1. YNi3AlB [P6/mmm], neutral Ni vacancy, 36-atom cell: DFT-r2SCAN maximum displacement of a host atom from its unrelaxed position 0.179 Å